Simulation summary

Calculations on an Al atom (bonded to 5 O at 1.75 to 1.99 Å; 4.0 Å into the amorphous Al2O3 from the electrode's outer plane) in a stack of sandwich of non-crystalline Al2O3 between TiN(001) slabs (oxygen content raised by 5.2 atoms per nm²) with LAK ΔSCF on r²SCAN geometries (remark: atoms' shifts narrowly missed their lab check; one small model of the interface; the stack has a lower, rebuilt form; the oxide's binding energies are probably too high) yield an Al 2p CEBE (zero at EF, scale calibrated to one measured line) of 74.13 eV.